Simulation summary

Within r²SCAN+rVV10 with HSE06 band edges, tetragonal ThSiO₄(100) with a tetragonal LuVO₄(100) overlayer is found to have an Ev(LuVO₄) - Ev(ThSiO₄) of -0.0655 eV and an Ec(LuVO₄) - Ec(ThSiO₄) of -2.45 eV.
Within r²SCAN+rVV10 with HSE06 band edges, tetragonal Sr₄P₂O(001) with a cubic SrTe(100) overlayer is found to have an Ev(SrTe) - Ev(Sr₄P₂O) of 0.0168 eV and an Ec(SrTe) - Ec(Sr₄P₂O) of 0.309 eV.